Calculated properties

AlLa2Pd2 (#71) by r2SCAN -> states at the Fermi level per eV per atom of its element (La 5d) 0.83, states at the Fermi level per eV per atom of its element (La 4f) 0.11, states at the Fermi level per eV per atom of its element (Pd 4d) 0.21, states at the Fermi level per eV per atom of its element (Al 3p) 0.79
AgCuTi4 (#123) by r2SCAN -> states at the Fermi level per eV per atom of its element (Ti 3d) 0.57, states at the Fermi level per eV per atom of its element (Cu 3d) 0.076, states at the Fermi level per eV per atom of its element (Ag 4d) 0.043
Mn5SiB2 (I4/mcm) by r2SCAN -> states at the Fermi level per eV per atom of its element (Mn 3d) 0.72, states at the Fermi level per eV per atom of its element (Si 3p) 0.15, states at the Fermi level per eV per atom of its element (B 2p) 0.089
VPd6Cu (P4/mmm) by r2SCAN -> states at the Fermi level per eV per atom of its element (V 3d) 1.14, states at the Fermi level per eV per atom of its element (Pd 4d) 0.89, states at the Fermi level per eV per atom of its element (Cu 3d) 0.28